| Formula | Space group | Functional | Remark | ΔEf [eV atom⁻¹] |
|---|---|---|---|---|
| C18H10I2O2S2 | No. 14 | TM | doubtful: it includes the strain energy of another functional's geometry | -0.09 |
| NiAl5 | No. 164 | MACE-MPA-0 (machine-learned potential) | - | -0.15 |
| Ni6PdCo | No. 123 | r2SCAN | doubtful: it includes the strain energy of another functional's geometry | 0.02 |
| BaPb2P2O8 | No. 160 | PBEsol | - | -2.32 |
| ordered Ga0.625Al0.375Te0.125Se0.875 | No. 156 | vdW-DF3-opt1 | doubtful: it includes the strain energy of another functional's geometry | -0.58 |
| Al4N2AsSb | P3m1 | LDA | - | -0.68 |
| ordered LaNiSn0.5Si0.5N | No. 99 | HSE06 | - | -0.93 |
| Lu2CuN3 | No. 71 | SevenNet-0 (machine-learned potential) | - | -1.00 |
| K2PdBr6 | R-3 | r2SCAN+D3(BJ) | - | -1.31 |
| CdI2-type platinum diselenide | - | AM05 | doubtful: it includes the strain energy of another functional's geometry | -0.32 |
| ordered Ba0.5Sr0.5Ca2PAs | No. 107 | PET-OMAD-S+D3(BJ) (machine-learned potential) | - | -0.97 |
| NaCu3ZrSe2S2 | Cmm2 | r2SCAN | - | -0.87 |